According to r²SCAN, monoclinic Ca3Si2Se6 (C2/m) has a net moment of 0.0 μB/atom.

According to r2SCAN+U, monoclinic PtCu24Dy4Na3O32 (Cm) (remark: 4f moments left out) has a net moment of 0.0 μB/atom.

At the r²SCAN level, Nb6Tc7Al (R-3) shows a net moment of 0.0 μB/atom.

At the r2SCAN+rVV10 level, trigonal Ge3SbTe5 (P3m1) shows a net moment of 0.0 μB/atom.